Computed values

compound; space group; system; theory; result
orthorhombic Li₃NbO₄; Pmn2₁, No. 31; at 600 kelvin; r2SCAN; "lattice contribution to the thermal conductivity 5.8 W/(m·K); lattice contribution to thermal conductivity in the isotopically pure limit 5.8 W/(m·K); κ_lat (grain size 100 nm) 4.5 W/(m·K); lattice thermal diffusivity (D_lat) 1.7 mm²/s; volumetric heat capacity at constant volume 3.38 MJ/(m³ K); specific-heat-weighted anharmonic phonon linewidth in percent of frequency 4.5"
orthorhombic AlGaMnO₄; Cmcm, No. 63; at 300 kelvin; r2SCAN+U; "wavenumber below which modes carry 50% of the heat in a polycrystal with 100 nm grains 106 1/cm; wavenumber below which modes carry 90% of the heat in a polycrystal with 100 nm grains 238 1/cm"
orthorhombic O₃PtSr; Cmcm, No. 63; -; r2SCAN; "shortest Pt–O distance 2.03 Å; shortest Sr–O distance 2.44 Å"
KCu3Se2; C2/m; -; HSE06+SOC; "σ/τ (undoped, best-conducting axis, 600 K) 0.00043 ×10¹⁸ per Ω m s; σ/τ (undoped, best-conducting axis, 900 K) 0.018 ×10¹⁸ per Ω m s; undoped electrical conductivity normalised by relaxation time τ (second principal axis, 600 K) 0.00034 ×10¹⁸ per Ω m s; undoped electrical conductivity normalised by relaxation time τ (second principal axis, 900 K) 0.016 ×10¹⁸ per Ω m s; undoped conductivity-to-relaxation-time ratio in the third most conductive principal direction at 600 K 0.00023 ×10¹⁸ per Ω m s; undoped conductivity-to-relaxation-time ratio in the third most conductive principal direction at 900 K 0.011 ×10¹⁸ per Ω m s"